## CoSeO4·5H2O in No. 2
r2SCAN+U+rVV10 results
energy separation between the spin-up and spin-down valence band maxima: 0.35 eV
opposite-spin CBM relative to the overall CBM: 0.07 eV

## Al2AmTe4 in P4/nbm
r2SCAN+rVV10 results
energy separation between the spin-up and spin-down valence band maxima: 1.41 eV
opposite-spin CBM relative to the overall CBM: 0.21 eV